Calculated properties

With HSE06 on r2SCAN geometries, we obtain for an O atom (bonded to 2 In and 2 Ga at 1.88 to 2.41 Å) in low-density a-InGaZnO4 model with ρ = 4.75 g·cm⁻³ (defect-free, quenched sample 6) (remark: such values missed their lab check; a learned potential made the glass) a quadrupole coupling C_Q of ¹⁷O of -3.04 MHz.
With r2SCAN meta-GGA, we obtain for an O atom (bonded to 2 In and 1 Zn; 3.96 Å from the defect) at interstitial H (charge +1; as a hydroxyl; nearest metals Zn at 2.4 Å, Ga at 2.5 Å, In at 2.7 Å, Zn at 2.8 Å and Ga at 3.1 Å) in amorphous In-Ga-Zn oxide (In:Ga:Zn = 2:1:1) (remark: such values missed their lab check; a learned potential made the glass; the sign means little, as η is near 1) a quadrupole coupling C_Q of ¹⁷O of -2.74 MHz and a field-gradient asymmetry η of 0.93.
Calculations on an O atom (bonded to 2 In and 2 Zn; 2.76 Å from the defect) at an O vacancy holding two H (charge 0; as two H on metals; the missing O was bonded to 2 In and 2 Zn; nearest metals In at 2.1 Å, Zn at 2.2 Å, Zn at 2.3 Å, In at 2.3 Å and Zn at 3.3 Å) in amorphous In-Zn oxide (In:Zn = 2:1) with HSE06 on r2SCAN geometries (remark: such values missed their lab check; a learned potential made the glass; the sign means little, as η is near 1) yield a quadrupole coupling C_Q of ¹⁷O of 1.59 MHz.
With LAK on r2SCAN geometries, we obtain for an O atom (bonded to 3 Ga; 3.57 Å from the defect) at interstitial H (charge -1; as a hydroxyl; nearest metals Ga at 2.4 Å, Ga at 2.5 Å, Ga at 2.5 Å, Ga at 2.6 Å and Ga at 2.7 Å) in amorphous Ga2O3 (remark: such values missed their lab check; a learned potential made the glass; metals trap two of the electrons, and in HSE06 such forms are almost never as stable as charge +1; includes a lasting rearrangement of the glass) a quadrupole coupling C_Q of ¹⁷O of 4.67 MHz.
Calculations on an O atom (bonded to 2 Ga and 1 Zn; 2.96 Å from the defect) at an O vacancy holding one H (charge -1; as H on metal; the missing O was bonded to 1 Ga and 3 Zn; nearest metals Ga at 1.5 Å, Zn at 1.7 Å, Zn at 1.8 Å, Zn at 2.0 Å and Ga at 3.3 Å) in amorphous Ga-Zn oxide (Ga:Zn = 1:1) with LAK on r2SCAN geometries (remark: such values missed their lab check; a learned potential made the glass; metals trap two of the electrons, and in HSE06 such forms are almost never as stable as charge +1; the sign means little, as η is near 1) yield a quadrupole coupling C_Q of ¹⁷O of 4.57 MHz.
With LAK on r2SCAN geometries, we obtain for an O atom (bonded to 1 Ga and 3 Zn; 3.95 Å from the defect) at interstitial H (charge -1; as H on metal; nearest metals Zn at 1.6 Å, Zn at 1.8 Å, Ga at 2.8 Å, Ga at 2.9 Å and Ga at 3.1 Å) in amorphous Ga-Zn-O with Ga:Zn = 1:2 (remark: such values missed their lab check; a learned potential made the glass; usually not the lowest form at this charge) a quadrupole coupling C_Q of ¹⁷O of -2.69 MHz.
With HSE06 on r2SCAN geometries, we obtain for an O atom (bonded to 2 Ga and 1 Zn at 1.84 to 2.01 Å) (the lower in coupling of 2 such) in In-Ga-Zn oxide (amorphous, 1:3:2 metal atomic ratio) (defect-free, quenched sample 2) (remark: such values missed their lab check; a learned potential made the glass) a quadrupole coupling C_Q of ¹⁷O of 5.08 MHz.
With r2SCAN with semicore states, we obtain for an O atom (bonded to 1 In, 2 Ga and 1 Zn at 1.82 to 2.30 Å) in amorphous In-Ga-Zn oxide (In:Ga:Zn = 2:2:1) (defect-free, quenched sample 4) (remark: such values missed their lab check; a learned potential made the glass) a quadrupole coupling C_Q of ¹⁷O of -3.66 MHz.
Calculations on an O atom (bonded to 4 In; 3.88 Å from the defect) at interstitial H (charge -1; as a hydroxyl; nearest metals In at 2.5 Å, Ga at 2.5 Å, In at 2.6 Å, In at 2.6 Å and In at 2.9 Å) in amorphous In-Ga-O with In:Ga = 2:1 with r2SCAN meta-GGA (remark: such values missed their lab check; a learned potential made the glass; it may ionize in a larger cell; metals trap two of the electrons, and in HSE06 such forms are almost never as stable as charge +1; includes a lasting rearrangement of the glass) yield a quadrupole coupling C_Q of ¹⁷O of -2.45 MHz and a field-gradient asymmetry η of 0.81.
Calculations on an O atom (bonded to 2 Ga and 2 Zn; to 2 Ga and 1 Zn without the defect; 3.64 Å from the defect) at an O vacancy holding one H (charge -1; as H on metal; the missing O was bonded to 2 Ga and 1 Zn; nearest metals Ga at 1.3 Å, Ga at 2.0 Å, Zn at 2.1 Å, Ga at 3.1 Å and Ga at 3.3 Å) in amorphous Ga-Zn-O with Ga:Zn = 2:1 with HSE06 on r2SCAN geometries (remark: such values missed their lab check; a learned potential made the glass; metals trap two of the electrons, and in HSE06 such forms are almost never as stable as charge +1) yield a quadrupole coupling C_Q of ¹⁷O of 3.11 MHz.
Calculations on an O atom (bonded to 2 In and 1 Ga; 2.82 Å from the defect) at an O vacancy (charge +2; the missing O was bonded to 3 In and 1 Zn; nearest metals In at 2.4 Å, In at 2.5 Å, In at 2.6 Å, Zn at 2.8 Å and In at 3.5 Å) in In-Ga-Zn oxide (amorphous, 3:1:2 metal atomic ratio) with HSE06 on r2SCAN geometries (remark: such values missed their lab check; a learned potential made the glass) yield a quadrupole coupling C_Q of ¹⁷O of 5.66 MHz.
With HSE06 on r2SCAN geometries, we obtain for an O atom (bonded to 3 In and 1 Ga; 3.01 Å from the defect) at an O vacancy (charge 0; the missing O was bonded to 1 In and 3 Ga; nearest metals In at 1.5 Å, Ga at 1.6 Å, Ga at 2.7 Å, Ga at 2.7 Å and Ga at 3.1 Å) in amorphous In-Ga oxide (In:Ga = 1:1) (remark: such values missed their lab check; a learned potential made the glass; includes a lasting rearrangement of the glass) a quadrupole coupling C_Q of ¹⁷O of 4.39 MHz.